Co4Al3Ni [Immm] by r2SCAN => magnetic moment per atom 0.7 μB per atom
KCr2F7 [Cmmm], on the lattice of KTi2F7 by PBEsol => magnetic moment per atom 0.6 μB per atom
FeAg3F7 [Cmmm], +3.6% shear strain between [100] and [001] by AM05 => magnetic moment per atom 0.4 μB per atom
FeTi2Ga2 [P4/mbm], +3% biaxial strain in the (001) plane, other dimensions held by r2SCAN (remark: doubtful) => magnetic moment per atom 0.2 μB per atom
MnSb4Se7 [C2/m], spins parallel by sX-LDA => magnetic moment per atom 0.4 μB per atom
Li2CrBr4 [C2/m] by vdW-DF-C09 => magnetic moment per atom 0.0 μB per atom
Rb2MnF6 [P63mc], spins ferromagnetic by PBEsol => magnetic moment per atom 0.3 μB per atom
CoZr4N5 [I4/m], spins alternating (110) planes by r²SCAN+rVV10 => magnetic moment per atom 0.0 μB per atom